Within a hydrogen-like model (on r2SCAN's band mass), a Se_{i} center in In4Sn3O12 in No. 2 (remark: a hydrogen-like estimate) is found to have an E_C − E_D of 0.01 eV.
A H_{i} center in Ag2CdSiS4 in No. 31 was studied in r2SCAN, against HSE06's band edges, where its E_C − E_D equals 0.69 eV, its energy separation between the deepest defect level and the nearest band edge equals 0.69 eV, its energy of the defect's acceptor level (E_VBM = 0) equals 1.52 eV and its ΔE_form(H_i, q = +1) at the VBM equals 0.38 eV.
Within a hydrogen-like model (on r2SCAN's band mass), interstitial Na in zinc-blende CdTe in F-43m (remark: a hydrogen-like estimate) is found to have an E_C − E_D of 0.01 eV and an energy separation between the deepest defect level and the nearest band edge of 0.01 eV.
Within r2SCAN, against HSE06's band edges, a Mn_{Te} center in TeSO4 in No. 9 is found to have an E_C − E_D of 2.83 eV, an energy of the defect's acceptor level (E_VBM = 0) of 1.36 eV, an energy separation between the deepest defect level and the nearest band edge of 1.87 eV, a peak emission energy E_em of the defect of 0.94 eV and a classical energy barrier to non-radiative capture at the defect of 0.16 eV.